Calculated properties

non-crystalline SiAlScOxNy (Si:Al:Sc = 69:18:13, O:N = 66:34) was studied in hybrid DFT (HSE06) (remark: a learned potential made the glass), where its calculated band gap (tail states included) equals 4.392 eV.

amorphous In51Ge22Si14Zn13 oxide was studied in r2SCAN+rVV10 (remark: a learned potential made the glass), where its harmonic heat capacity at 100 K equals 0.189 J/(g K), its harmonic heat capacity at 150 K equals 0.273 J/(g K), its harmonic heat capacity at 200 K equals 0.339 J/(g K), its harmonic heat capacity at 250 K equals 0.389 J/(g K), its harmonic heat capacity at 300 K equals 0.427 J/(g K) and its harmonic heat capacity at 400 K equals 0.477 J/(g K).